DFT results

[a mean-field microkinetic model on rev-vdW-DF2 (worse than guessing on published processes)] rhodium thermal ALD on the Rh(111) surface by alternating RhH(PF3)4 and O3 pulses, doses: 10 Pa for 2 s then 100 Pa for 10 s, with 5 s purges (remark: this model missed its lab check; rests on which adsorbates are assumed to crowd each other; the film may be impure): bottom of the ALD process temperature window, scan of 50–400 °C = 50 °C, T_max of the ALD window (temperature scan from 50 to 400 °C) = 75 °C
[a mean-field microkinetic model on rev-vdW-DF2 (worse than guessing on published processes)] thermal ALD of Ru on Ru(0001) from Ru(tmm)(CO)3, then HCOOH, doses: 10 Pa for 2 s then 100 Pa for 10 s, with 5 s purges, tmm: trimethylenemethane (remark: this model missed its lab check; the model has no sink for the precursor's carbon, so any that stays limits growth; rests on which adsorbates are assumed to crowd each other; the precursor may go on decomposing, so the real window may end far lower; the film may be impure): bottom of the ALD process temperature window, scan of 50–400 °C = 375 °C
[a mean-field microkinetic model on optB88-vdW//rev-vdW-DF2 (worse than guessing on published processes)] three-step thermal ALD of Ir on the Ir(111) surface with sequential IrH(CO)4, O2 and CH3OH exposures, doses: 10 Pa for 2 s then 100 Pa for 10 s then 100 Pa for 10 s, with 5 s purges (remark: this model missed its lab check; the model has no sink for the precursor's carbon, so any that stays limits growth): bottom of the ALD process temperature window, scan of 50–400 °C = 50 °C